Computed values

When In replacing Sn (In(Sn)) in ordered Sn0.25Si0.25Ge0.5 (space group R3m, No. 160) (substitution level 1/7) is calculated with DFT-PBEsol, the substitution energy is 0.3 eV.

We ran DFT-PBE on a neutral Li vacancy in ferroelectric LiNbO3 (space group R3c) (40-atom cell, from the pure elements) and found that its defect formation enthalpy ΔH_f is 5.0 eV.

We ran DFT (LDA) on a neutral vacancy on the Si sublattice (V(Si)) (site 7 of 7) in Ge2Si7C3 (space group Cm, No. 8) (calculated in a cell of 36 atoms) and found that its maximum spin magnetic moment on a single atom is 0.001 Bohr magnetons.

When ordered Ta0.5Nb0.5C (space group P-6m2, No. 187) is calculated with DFT-PBEsol, the electronic density of states near the Fermi level (within about 0.4 eV) is 0.228 states/eV per atom.

We ran PBE0@PBE on a sheet of GeH (space group P-3m1) (2 layers) and found that its calculated minimum direct band gap is 2.604 eV.

When TaW2CN2(0 1 0) surface (space group Amm2, No. 38) (13.2 Å thin film) is calculated with DFT-PBE, the average distance from each atom to its closest neighbor is 2.158 Å, the height difference between the highest and lowest nuclei in the film is 11.47 Å and the shortest interatomic distance is 2.043 Å.

When a sheet of ZnCl2 (space group R-3m, No. 166) (thickness 1 layer) is calculated with DFT (LDA), the electron affinity χ is 3.7 eV.

When ordered Ge0.5Si0.5O2(0 1 0) surface (space group P2_12_12, No. 18) (7.0 Å thin film) is calculated with DFT-PBEsol, the ionization energy is 7.3 eV.

When NiP(0 1 0) surface (space group Pbca, No. 61) (10.3 Å thin film) is calculated with DFT-PBEsol, the average distance from each atom to its closest neighbor is 2.203 Å, the height difference between the highest and lowest nuclei in the film is 8.540 Å and the shortest interatomic distance is 2.167 Å.

When a sheet of YBiI6 (space group R3) (1 layer) is calculated with HSE06@PBE, the calculated electronic band gap is 3.9 eV.

We ran DFT-PBEsol on As replacing P (As(P)) (8-fold site) in Sc3P2 (space group P4/m, No. 83) (doped with 12.5% arsenic) and found that its electronic density of states near the Fermi level (within about 0.4 eV) is 0.838 states/eV per atom.

We ran r2SCAN+D3(BJ) on HfSnTeS3 (space group Pm) and found that its mean separation ⟨d⟩ between sulfur and its 3 closest neighbors is 2.571 Å and its mean separation ⟨d⟩ between tellurium and its 3 closest neighbors is 2.918 Å.

Experimentally, Al0.2Ga0.8As (alloy, F-43m) has a band gap of 1.76 eV (film, low temperature, -400 mV bias, photocurrent onset). We ran DFT-PBEsol on Sn substituting for Ga (site 2 of 4) in Ga4AlAs5 (space group Cm) (1 in 12) and found that its calculated width of the largest electronic gap close to E_F is 0.339 eV and its calculated energy gap between occupied and unoccupied states is 0.000 eV.

When Cu2GaAl2(11-20) surface (space group P3m1, No. 156) (8.2 Å thin film) is calculated with rev-vdW-DF2 (remark: doubtful: it includes the strain energy of another functional's geometry), the specific surface energy is 0.9 J/m^2.

We ran PBE+D3(BJ) on a neutral vacancy on the W sublattice (V(W)) (site 2 of 2) in ordered Mo0.25W0.75S2 (space group Imm2, No. 44) (calculated in a cell of 24 atoms) and found that its mean outward displacement of first-shell atoms from the defect site is -0.010 Å and its maximum atomic displacement in the host lattice is 0.422 Å.

When B2AlAsSb2 (space group P3m1, No. 156) is calculated with SevenNet-l3i5 (machine-learned potential), the E_f is 0.1 eV/atom.

We ran DFT-PBE on TaW (space group Cmmm) and found that its average volume per atom is 17 A^3/atom.

We ran DFT-PBEsol on ordered Pb3Sn2Se1.5S0.5Te3 (space group C2, No. 5) and found that its alloy formation enthalpy from the Imm2 parent compounds Pb3Sn2Se2Te3 and Pb3Sn2S2Te3 is 0.349 meV per atom.

In the lab, Hf (hcp, P63/mmc) shows a work function of 3.9 eV (photoemission). When α-Hf(10-10) surface (8.3 Å thin film) is calculated with DFT-PBE, the work function Φ is 3.9 eV.

We ran WC on Sb substituting for Si in Ge3Si3N8 (space group R-3m) (1 in 6) (remark: doubtful: it includes the strain energy of another functional's geometry) and found that its substitution energy is 6.5 eV.

When Bi replacing Hf (Bi(Hf)) in ordered Ti0.5Hf0.5Se2 (space group P-3m1, No. 164) (substitution level 1/4) is calculated with rev-vdW-DF2, the substitution energy is 4.4 eV.

When BaCl2 (Pnma) is measured, the formation enthalpy is -860.1 kJ/mol (298.15 K). When BaCl2 (space group P-62m) is calculated with PBE+D4, the E_f is -2.8 eV/atom.

Experiment gives ZnS (zincblende, F-43m) an electron affinity of 3.9 eV. We ran DFT-PBE on the (11-20) surface of 4H-ZnS (space group P63mc) (3.8 Å film) and found that its electron affinity χ is 3.2 eV.

We ran DFT-r2SCAN on a neutral vacancy on the Rb sublattice (V(Rb)) in rock-salt RbBr (calculated in a cell of 32 atoms) and found that its mean outward displacement of first-shell atoms from the defect site is 0.118 Å and its maximum atomic displacement in the host lattice is 0.118 Å.

We ran DFT-PBE on ordered W0.75Mo0.25Se0.25S1.25Te0.5 (space group Pm, No. 6) and found that its harmonic mean of the directional hole effective masses is 0.934 mₑ.

When Ni2Cu3(0 0 1) surface (space group C2/m, No. 12) (11.8 Å thin film) is calculated with DFT (LDA), the electronic density of states near the Fermi level (within about 0.2 eV) is 1.050 states/eV per atom.

We ran DFT (LDA) on Ta5W3 (space group Im-3m, No. 229) and found that its electronic density of states near the Fermi level (within about 0.4 eV) is 0.906 states/eV per atom.

When HfTa(11-20) surface (space group R-3m, No. 166) (10.6 Å thin film) is calculated with DFT-r2SCAN (remark: doubtful: it includes the strain energy of another functional's geometry), the specific surface energy is 2.1 J/m^2.

When Cu3RhCo2Al6 (space group Cmmm, No. 65) is calculated with vdW-DF2, the average volume per atom is 14 A^3/atom.

In experiments on CdS (P63mc), the electron affinity is 4.5 eV (approximate value). When wurtzite CdS(11-20) surface (6.2 Å thin film) is calculated with DFT-PBE, the electron affinity χ is 4.0 eV.

When YScB4 (space group Pmmm, No. 47) is calculated with DFT-PBEsol, the electronic density of states near the Fermi level (within about 0.4 eV) is 0.323 states/eV per atom and the alloy formation enthalpy from the P6/mmm parent compounds ScB2 and YB2 is 29.23 meV per atom.

When Cu3NbSe2S2 (space group Cmm2, No. 35) is calculated with DFT-PBE, the low-frequency dielectric constant is 7.